Computed values

Formula  Symmetry  Method  Enthalpy of formation [eV atom⁻¹]
triclinic Sn12Cd6AuMg6P23  No. 1  HSEsol  -0.2
monoclinic SnHf2O5  No. 14  r²SCAN  -3.2
Li2TaAl  F-43m  r²SCAN  0.4
MnSn3O8  P2/c  r2SCAN+rVV10  -1.9